| crystal | space group | case | functional | remark | result |
|---|---|---|---|---|---|
| β-Si3N4 | P63/m | Ir on Si's site, charge 0, spin 1/2, about Cs symmetry, nucleus: N with 3 Si at 1.72 Å, 4.41 Å from the atom with the most spin | PBEsol on HSE06 geometries | - | isotropic ¹⁴N hyperfine coupling a 3.60 MHz; axial ¹⁴N hyperfine coupling b (A∥ = a + 2b) 0.95 MHz; quadrupole coupling eQVzz/h of ¹⁴N -2.05 MHz; net spin on the atom (in its Voronoi cell) 0.018 electrons |
| Ge(100)(2×1) with 0.5 ML SH and 0.5 ML H paired on each dimer, with SH confined to one side of the row | - | C atom (in C2H5Zn; bonded to 2 H, C and Zn) of the adsorbed product of the step S-H* + ZnEt2 → S-ZnEt* + C2H6, coverage = 0.78/nm2 | HSE06 ΔSCF on r²SCAN+rVV10 geometries | not checked against measurements; the product may have lower forms | core-level C 1s binding-energy shift (relative to C bonded to 2 H, C and Zn in gaseous ZnEt2) -1.08 eV |